First-principles data

Compound  Symmetry  Functional  Result
orthorhombic antiperovskite Sr<sub>3</sub>SiO  -  the study of doping limits (r2SCAN+rVV10, against HSE06's band edges)  p-type doping limit above the VBM -0.52 eV
Li<sub>2</sub>HfSe<sub>3</sub>  No. 12  the study of doping limits (r2SCAN+rVV10, against HSE06's band edges)  p-type doping limit above the VBM 0.24 eV; n-type dopability limit below the conduction-band minimum (CBM) -0.24 eV; max(n-type doping limit below CBM, p-type doping limit above VBM) 0.24 eV
InGa2AlO6  Cm  the study of doping limits (r2SCAN, against HSE06's band edges)  p-type doping limit above the VBM 0.99 eV; n-type dopability limit below the conduction-band minimum (CBM) -0.67 eV
As<sub>2</sub>TeSe<sub>2</sub>  No. 14  the study of doping limits (r2SCAN+rVV10, against HSE06's band edges)  p-type doping limit above the VBM -0.05 eV; n-type dopability limit below the conduction-band minimum (CBM) 0.16 eV